Compound; Theory; Remark; Electron Schottky barrier [eV]; Hole Schottky barrier [eV]
AlGaSb2(001)–Tb interface; r²SCAN with HSE06 band edges; "this method failed a lab check: a barrier's change between two contacts on one III–V crystal; this method failed a lab check: a barrier's change between two nitrides or other such compounds on Si or Ge; 4f levels left out"; -0.106; 0.953